Calculated properties

Crystal, Case, Theory, Remark, Result
"monolayer of MoS2, then modified (added F: 5.7 per nm²)", "recoil ejection of MoF6S2 from the surface, kick along the outward normal to the group MoF6S2 as a whole, which has 1 Mo-S bond to the surface and whose Mo lies 2.59 Å below the highest atom, 1.40 nm² cell at 0 K", r²SCAN, -, Bader charge of the kicked Mo (before the kick) 2.43 e; mean Bader charge of the S bonded to it (before the kick) -0.53 e
fluorinated m-HfO2(001) with 7.6 bridging F/nm², "surface Hf atom (bonded to 4 O and 2 F, and to O of the adsorbate; 1.0 Å below the adsorbate-free surface's top heavy atom) beside intact adsorbed H2O2, surface coverage 0.95 nm⁻²", PBEsol ΔSCF on r2SCAN+rVV10 geometries, "its lab check passed, but had no case like this; one of several forms of this termination; the surface is metastable, as it has a lower form; its calibration, in a metal, may not carry over; less sure for a transition metal in a compound", "core-level Hf 4f7/2 binding energy (from the vacuum level of the adsorbate-free surface, calibrated to one measured line) 22.35 eV"